First-principles data

At the r2SCAN level, antimony-121 Mössbauer spectra of CaCu₄Sb₂ (R3̄m, #166) shows an isomer shift against InSb (Sb) of 1.60 mm/s, a quadrupole coupling (Sb) of -0.80 mm/s, a field gradient Vzz (Sb) of 1.82 ×10²¹ V/m² and a field gradient's asymmetry (Sb) of 0.00.

At the r2SCAN shifted to the HSE06 gap level, NaInSiS4 (Cmcm) shows a refractive index at long wavelengths of 2.14, an electronic permittivity of 4.59, a refractive index at 589 nm of 2.23, a birefringence at long wavelengths of 0.165, a birefringence at 589 nm of 0.204 and an onset of direct absorption at 1 per μm of 3.21 eV.

At the r2SCAN level, Na2Al2O(BO3)2 (Cc) shows a calculated least direct gap of 5.41 eV.

At the r2SCAN level, CaLaIr₄ (F4̄3m, #216) shows a plasma frequency of 3.18 eV, a rms Fermi velocity of 2.56 ×10⁵ m/s and a resistivity times mean free path of 14.1 ×10⁻¹⁶ Ω m².

At the r2SCAN level, NbNi₁₄Sb (P4/mmm, #123) shows a nearest neighbours (Ni–Ni) of 2.45 Å, a nearest neighbours (Nb–Ni) of 2.54 Å and a nearest neighbours (Ni–Sb) of 2.54 Å.

According to r2SCAN+U+rVV10 shifted to the HSE06 gap, NiH2I2 (C2/m) has a calculated onset above band gap of 0.28 eV, an onset of direct absorption at 10 per μm of 2.98 eV, a direct absorption at 589 nm of 0.00 per μm and an efficiency of an ideal solar cell 0.5 μm thick by direct absorption of 7.7 %.

At the r2SCAN shifted to the HSE06 gap level, BaScNpO6 (P-31c) shows a refractive index at 589 nm (across c) of 2.11 and a refractive index at 589 nm (along c) of 1.97.

At the r2SCAN shifted to the HSE06 gap level, Rb₂NaBO₃ (C2, #5) shows a refractive index at 589 nm (at 41° from c) of 1.58, a refractive index at 589 nm (along b) of 1.61 and a refractive index at 589 nm (at 30° from a) of 1.62.